DFT results

[r²SCAN] HfNbWC2 (R3m): volumetric mass density = 12.26 g/cm³, mean distance to the closest neighbouring atom = 2.188 Å, a-axis length = 3.175 Å, c-axis length = 22.31 Å, average of the 6 shortest interatomic distances from the Nb site = 2.263 Å
[rev-vdW-DF2] Ti3GeN2 (P63/mmc): computed band gap = 0.00 eV
[QSGW] IO2F (Cc), +1% biaxial strain in the (010) plane: computed minimum direct band gap = 5.067 eV
[rVV10] NbZrCN (R3m): DOS near EF (about ±0.2 eV) = 0.355 states/eV per atom, average electron speed at the Fermi level = 6.301 10⁵ m/s